Calculated properties

Compound & System & Theory & Remark & Activation energy of the defect's diffusivity (charge +1, 100 to 400 °C) [eV] & Log10 of the diffusivity's Arrhenius prefactor in cm²/s (charge +1, 100 to 400 °C) \\
\hline
interstitial H in amorphous In-W-O with an In/W atomic ratio of 14/1 & 156-atom sample no. 5 & HSE06 + transition-state theory with r2SCAN prefactors & a learned potential made the glass; the activation energy is too high, to judge by measurements on In-Ga-Zn oxides & 1.39 & -0.9 \\